DFT results

The recoil ejection of HfF2 from the surface of hydroxylated monoclinic HfO2(-111), with 2.3 terminal OH and 2.3 bridging OH per nm², then modified (OH replaced by F: 3.1 per nm²) (kick along the outward normal to the group HfF2 as a whole with ligands that it shared with its neighbours, which has 5 Hf-O and 1 F-Hf bonds to the surface and whose Hf lies 1.85 Å below the highest atom, 1.31 nm² cell at 0 K) was studied in r²SCAN, where its average Hf-O bond length to the surface before the kick equals 2.20 Å, its initial length of the F–Hf bond to the surface equals 2.04 Å, its mean d_Hf-F within the group before the kick equals 2.04 Å, its initial net Bader charge of the group equals 1.27 e, its Bader charge on the kicked Hf atom before the kick equals 2.70 e and its avg. Bader charge (bonded Hf neighbors, pre-kick) equals 2.65 e.